Within PBEsol+U+V, FeS2O6F2 (space group C2) is found to have a d share of the valence-band top by PBEsol+U+V of 9 %, a mean U by linear response of 8.19 eV and a mean V to the ligands by linear response of 1.43 eV.